Ba2CaF6 (barium calcium fluoride) [Immm], (010)-oriented surface, t_film = 5.9 Å / PBEsol / calculated VBM–CBM gap 5.74 eV
TaV5C6 (tantalum vanadium carbide) [C2/m], (010)-oriented surface, t_film = 13.3 Å / WC / calculated VBM–CBM gap 0.00 eV